First-principles data

When cubic Nb₆RuAu (space group Pm-3) is calculated with SevenNet-l3i5 (machine-learned potential), the heat of formation is -0.1 eV atom⁻¹.